Rb2CrSe2 in Ibam; r2SCAN+rVV10; closest Cr–Se contact distance: 2.52 Å; closest Rb–Se contact distance: 3.44 Å
Hf2FeCoRh2Al2 in P-4m2; r²SCAN; closest Co–Al contact distance: 2.66 Å; closest Fe–Al contact distance: 2.66 Å; closest Hf–Fe contact distance: 2.66 Å; closest Hf–Rh contact distance: 2.66 Å; closest Rh–Al contact distance: 2.66 Å
SrY3Mg4 in P4/mmm; r²SCAN; closest Y–Mg contact distance: 3.31 Å; closest Sr–Mg contact distance: 3.45 Å
YMgGa2 in P4/mmm; r²SCAN; closest Mg–Ga contact distance: 3.03 Å; closest Y–Ga contact distance: 3.03 Å
Ta2CoIrSn2 in Pm; r²SCAN; closest Ta–Co contact distance: 2.53 Å; closest Co–Sn contact distance: 2.54 Å; closest Ta–Ir contact distance: 2.63 Å
ordered YSb0.75As0.25 in Cmmm; r2SCAN+rVV10; closest Y–As contact distance: 2.97 Å; closest Y–Sb contact distance: 3.05 Å
K3Se2S in P-62m; r2SCAN+rVV10; smallest sulfur–sulfur separation d_min: 2.13 Å; smallest selenium–selenium separation d_min: 2.41 Å; closest K–S contact distance: 3.19 Å
V5B6 in Cmmm; r²SCAN; smallest boron–boron separation d_min: 1.73 Å; closest V–B contact distance: 2.20 Å
KLi2BN2 in I4/mmm; r²SCAN; closest B–N contact distance: 1.34 Å; closest Li–N contact distance: 2.17 Å; closest K–B contact distance: 2.77 Å
HgIn5Br6 in C2/m; r2SCAN+rVV10; closest In–Br contact distance: 2.90 Å; closest Hg–In contact distance: 3.48 Å
C9H11ClCuN6 in Pmn21; r2SCAN+rVV10; closest N–H contact distance: 1.03 Å; closest C–H contact distance: 1.08 Å; closest C–N contact distance: 1.33 Å; closest Cu–N contact distance: 1.95 Å; closest H–Cl contact distance: 2.19 Å
Zn2In2Ga3 in C2/m; r²SCAN; smallest zinc–zinc separation d_min: 2.50 Å; closest Zn–Ga contact distance: 2.66 Å; closest Zn–In contact distance: 2.78 Å
Tb5Ge3C in P63/mcm; r²SCAN; closest Tb–C contact distance: 2.49 Å; closest Tb–Ge contact distance: 3.03 Å
CaEu2V2O8 in R-3m; r²SCAN; closest V–O contact distance: 1.68 Å; closest Eu–O contact distance: 2.31 Å; closest Ca–O contact distance: 2.51 Å
Sc4NiPt5 in C2/m; r²SCAN; closest Ni–Pt contact distance: 2.59 Å; closest Sc–Pt contact distance: 2.69 Å
FeCoRhPt in I-4m2; r²SCAN; closest Co–Rh contact distance: 2.63 Å; closest Fe–Pt contact distance: 2.63 Å; closest Fe–Rh contact distance: 2.63 Å